Crystal & Space group & Theory & Result \\
\hline
orthorhombic InBO₃ & No. 63 & r2SCAN+rVV10 & magnetic moment per atom 0.00 μ_B/atom \\
orthorhombic KNO₃ & No. 59 & r2SCAN+rVV10 & B0 31 GPa \\